harmonic transition-state theory on rev-vdW-DF2 gives CHCHCC(O)CH2CH2CC* + O* → CCHCC(O)CH2CH2CC* + OH* on Ir(100) (remark: this method missed its lab check on barriers) a log10 of the forward rate constant in s⁻¹ at 200 °C, per site at unit coverages of 4.3, a log10 of the forward rate constant in s⁻¹ at 300 °C, per site at unit coverages of 5.8, a log10 of the forward rate constant in s⁻¹ at 400 °C, per site at unit coverages of 6.8 and a log10 of the reverse reaction rate per site in s⁻¹ at unit coverages and 300 °C of 8.4.